1. Mg₂Si₂PSbAs₂ [C2, No. 5]: DFT (PBEsol) longitudinal speed of sound in a polycrystal 5.165 km/s, transverse speed of sound in a polycrystal 2.675 km/s, elastic Debye temperature 308.9 K
2. CrAg₅ [Cmmm, No. 65]: DFT (r2SCAN) density of states within about 0.2 eV of the Fermi level 0.289 states/eV per atom, spin polarisation near the Fermi level -10.79 %, shear modulus (Hill average) 32.67 GPa, Young's modulus (Hill average) 88.30 GPa, largest spin moment on one atom 4.138 μB, Poisson's ratio (Hill average) 0.351
3. TiCrC₂ [R3m, No. 160]: r2SCAN+rVV10 formation energy -0.44 eV per atom
4. YSc2InN [P4/mmm]: WC formation energy -1.18 eV per atom
5. ScTaN2 [R3m]: DFT (PBEsol) volume 10.7 Å³ per atom
6. In₄AlP₄As [I4̄m2, No. 119]: PET-OMAD-S (machine-learned potential) (remark: without LO-TO splitting) highest zone-center phonon frequency 401 cm⁻¹
7. Sc₂Se₃ [C2/m, No. 12]: DFT (PBEsol) (remark: doubtful) static dielectric constant 25.7
8. ZnAl2SeTe3 [P1]: MACE-MPA-0 (machine-learned potential) lowest optical phonon at the zone centre (negative if imaginary) 60.98 cm⁻¹
9. Sr₂LiO₂Br [R3̄m, No. 166]: DFT (r2SCAN) static dielectric constant 7.0
10. PbS₂ [Pnnm, No. 58]: DFT (r2SCAN) volume 28.1 Å³ per atom
11. ZnPb2S3 [Immm]: MACE-MPA-0 (machine-learned potential) lowest optical phonon at the zone centre (negative if imaginary) -142.4 cm⁻¹
12. Cd₂Hg₅Te₇ [R3m, No. 160]: MACE-MPA-0 (machine-learned potential) elastic constant C44 11.58 GPa, Poisson's ratio (Hill average) 0.332, longitudinal speed of sound in a polycrystal 2.826 km/s, transverse speed of sound in a polycrystal 1.417 km/s, elastic Debye temperature 142.1 K